Simulation summary

O dangling bond (backed by three Hf) with Cl in place of the O near the interface of amorphous HfO2 on monolayer MoS2, at a depth of 2.0 Å in amorphous HfO2 from interface 1 by r²SCAN+rVV10 (remark: one site in one model; not checked against measurements) -> passivation reaction energy (negative if exothermic) exchanging atoms with Cl2 molecules and O2 molecules (Fermi level at mid-gap of monolayer MoS2) -0.31 eV